Task: estimate the SevenNet-l3i5 (machine-learned potential) result for Ca6As2I2ClBr3 (P-4m2).
Answer: formation energy -1.75 eV per atom